First-principles data

Compound; Space group; Case; Method; Remark; Result; measured
fcc calcium metal; -; +2% biaxial strain parallel to (111); DFT-PBEsol; doubtful; "c-axis resistivity due to electron-phonon scattering at room temperature 9.300 micro-ohm cm; electron-phonon coupling strength λ 0.138"; unstrained Ca (Fm-3m): resistivity 3.43 μΩ cm (293 K)
GaAg3; #164; -; DFT-PBEsol; -; "c-axis resistivity due to electron-phonon scattering at room temperature 5.644 micro-ohm cm; electron-phonon coupling strength λ 0.378; electron mean free path λ (300 K) 17.47 nm"; -
LiAlSi; P4/nmm; -; DFT-PBEsol; -; c-axis resistivity due to electron-phonon scattering at room temperature 261.4 micro-ohm cm; -
GaAlNa; #129; -; DFT-PBEsol; -; c-axis resistivity due to electron-phonon scattering at room temperature 55.47 micro-ohm cm; -
stumpflite (PtSb); -; -; DFT (r2SCAN); doubtful; "c-axis resistivity due to electron-phonon scattering at room temperature 21.78 micro-ohm cm; electron-phonon coupling strength λ 0.661"; -
PtIr; #187; -; DFT-PBEsol; -; "c-axis resistivity due to electron-phonon scattering at room temperature 17.34 micro-ohm cm; electron-phonon coupling strength λ 0.671; electron mean free path λ (300 K) 2.972 nm"; -
AlB2-type HfB2; P6/mmm; -; DFT-PBEsol; doubtful; c-axis resistivity due to electron-phonon scattering at room temperature 5.465 micro-ohm cm; resistivity 10 μΩ cm
Ag3Sb; P-3m1; -; DFT (r2SCAN); -; "c-axis resistivity due to electron-phonon scattering at room temperature 17.76 micro-ohm cm; electron-phonon coupling strength λ 0.818; electron mean free path λ (300 K) 8.620 nm"; Ag3Sb (phase not stated): resistivity 108 μΩ cm
beryllium; #194; -; DFT (r2SCAN); -; "c-axis resistivity due to electron-phonon scattering at room temperature 3.872 micro-ohm cm; electron-phonon coupling strength λ 0.171; electron mean free path λ (300 K) 66.71 nm"; resistivity 3.57 μΩ cm (along c, 298 K), electron–phonon coupling constant 0.24 (empirical value)